Q: What does PBEsol on HSE06 geometries give for the Li-La pair (Li(i)–La(Hf)) in monoclinic HfO2 (charge +2, spin 1, about C1 symmetry, nucleus: Hf with 7 O at 2.01 to 2.38 Å and 1 Li at 2.78 Å, 3.96 Å from the atom with the most spin) (remark: the isotropic part lacks core polarization)?
A: The isotropic component of the ¹⁷⁷Hf hyperfine tensor is -8.76 MHz and the ¹⁷⁷Hf dipolar HFC A_dip (A∥ = A_iso + 2A_dip) is 0.60 MHz.

Task: estimate the PBEsol result for the band of the Si-O stretch of OH bonded to Si (mixed with the bend of OH bonded to Si; Si-O stretch of O bonded to Hf and Si; the higher in wavenumber of 2 such; 2 modes per cell) at the reacting site before the step O-H* + (O)2Hf(C5H5)(NMe2)* → (O)3Hf(C5H5)* + HNMe2 (earlier: HfCp(NMe2)3 binds at O-H and loses NMe2 as HNMe2, then the grafted group loses NMe2 as HNMe2 to another O-H) on a-SiO2 (4.1 OH/nm²) (1.5 nm² cell) (remark: not checked against measurements; one small patch, and a learned potential made the glass; rough, from few k-points).
Answer: in-plane IR intensity per cell (x + y) 87 km/mol